Computed values

SCAN+rVV10 predicts that Rh$_{5}$Zn$_{4}$Al (P4/mmm) has a theoretical VBM–CBM gap of 0.00 eV.
LDA gives FeV$_{2}$TeS$_{5}$ (Cm) a density of states N(E) averaged over approximately E$_{F}$ ± 0.2 eV of 0.621 states/eV per atom, a DOS spin polarization near E$_{F}$ of -55.32 % and a largest atomic spin magnetic moment of 2.007 μB.
LDA predicts that SrCuBi (P4/nmm) has a volume per atom of 25.4 A^3/atom.
r²SCAN gives Zr$_{4}$InCdC$_{2}$ (P-6m2) a density of states N(E) averaged over approximately E$_{F}$ ± 0.2 eV of 0.506 states/eV per atom.
r²SCAN predicts that NaO2I (C2/c) has a harmonic mean of the directional hole effective masses of 3.511 m₀ and a median of the optical transition energies of 5.869 eV.
LDA predicts that ordered GaTe$_{0.25}$Se$_{0.75}$ (P6$_{3}$mc) has a volume per atom of 25.2 A^3/atom.
GLLB-SC gives the sodium indium bismuth iodide Na2InBiI6 (R3) (biaxial ε_∥ = +1%, (0001) plane) a theoretical VBM–CBM gap of 2.83 eV.
TM gives YCoAlGa (Cmc2$_{1}$) a density of states N(E) averaged over approximately E$_{F}$ ± 0.2 eV of 0.751 states/eV per atom.
rMS-RPBEl gives post-perovskite diiron trioxide a density of states N(E) averaged over approximately E$_{F}$ ± 0.2 eV of 0.429 states/eV per atom, a DOS spin polarization near E$_{F}$ of 42.63 % and a largest atomic spin magnetic moment of 4.060 μB. Experimentally, Fe2O3 (α, corundum, R-3c) has an ordered moment of 5 μB (for Fe, approximate, neutron diffraction).
r²SCAN predicts that NaCd$_{2}$InS$_{4}$ (Amm2) has a volume per atom of 26.1 A^3/atom.
LAK predicts that La$_{6}$SnPb$_{2}$ (Amm2) has a density of states N(E) averaged over approximately E$_{F}$ ± 0.2 eV of 0.899 states/eV per atom.
PET-OMat-S (machine-learned potential) predicts that BaNiO3-type barium titanium selenide has a formation energy of -1.49 eV per atom.
HSE06 gives YbFCl (P4/nmm) (12 GPa) (remark: doubtful: two programs disagree under PBEsol; 4f levels left out) a theoretical minimum direct energy gap of 6.898 eV.
HSE06 gives LaGd$_{3}$Cd$_{12}$ (P-6m2) (remark: doubtful: it includes the strain energy of another functional's geometry) a formation energy of -0.29 eV per atom.
HSE12s predicts that PbZn3S2Se2 (Pmm2) has a theoretical VBM–CBM gap of 1.64 eV.
HSE06 predicts that Ti2Si (I4/mcm) (on the lattice of Ti2Ge) has an elastic constant C$_{33}$ of 269.1 GPa, an elastic constant C$_{44}$ of 92.70 GPa, a Poisson's ratio (Hill) of 0.213, a longitudinal sound speed in the polycrystalline material of 7.688 km/s, a polycrystalline shear wave velocity of 4.644 km/s and an elastic Debye temperature θ$_{D}$ of 607.0 K.
HSE06 predicts that CsSrBiBr$_{6}$ (P-31c) has a theoretical minimum direct energy gap of 4.682 eV and a harmonic mean of the directional hole effective masses of 6.543 m₀.
LDA predicts that In$_{4}$NPSb$_{2}$ (R3m) has a density of states N(E) averaged over approximately E$_{F}$ ± 0.2 eV of 0.162 states/eV per atom.
r²SCAN gives Rb$_{2}$PbCd$_{2}$Se$_{4}$ (C2/m) (6 GPa) a volume per atom of 27.0 A^3/atom.
PET-MAD-S 1.6+D3(BJ) (machine-learned potential) gives C$_{4}$F$_{12}$O$_{5}$Sb$_{2}$ (C2/c) a lowest ω$_{opt}$(Γ) (< 0 if imaginary) of 36.20 1/cm.
r²SCAN predicts that Y$_{3}$AsOS$_{2}$ (C2/m) has a formation energy of -2.48 eV per atom.
LDA gives Zr3GeN (Cmcm) a volume per atom of 16.1 A^3/atom.
PBEsol predicts that Bi$_{2}$YS$_{4}$Cl (C2/m) (0.5 GPa) has a volume per atom of 23.3 A^3/atom.
r²SCAN predicts that In$_{2}$Al$_{5}$P$_{3}$Bi$_{4}$ (R3m) has a formation energy of -0.15 eV per atom.